formula	case	method	remark	result
SiO<sub>2</sub>(101) surface (α-cristobalite) bearing 4.9 OH/nm² as single silanols	reaction O-H* + VCp2 → O-V(C5H5)* + CpH (first ligand exchange), 1.63 nm² surface cell	rev-vdW-DF2//r²SCAN+rVV10	r2SCAN+rVV10 missed its lab check on barriers; a second program differs on some of this step's energies	forward reaction barrier from the adsorbed state 1.12 eV; ΔE‡ measured from the infinitely separated reactants 0.50 eV; reverse reaction barrier relative to the adsorbed product state 0.85 eV; overall kinetic barrier for reaction and desorption (largest cumulative climb between any state and a later one) 1.52 eV
(0001)-oriented β-Si<sub>3</sub>N<sub>4</sub> covered by NH<sub>2</sub> and NH species at respective areal densities of 6.0 and 6.0 per nm²	etch step (*N)2(*NH)Si(SH) + HF(g) → (*N)2(*NH)SiF + H2S(g) (HF replacing SH), 1.50 nm² surface cell	HSE06-D3(BJ)//r²SCAN+rVV10 with a ωB97M-V cluster correction	r2SCAN+rVV10 missed its lab check on barriers	ΔE‡ relative to the adsorbed reactants 2.16 eV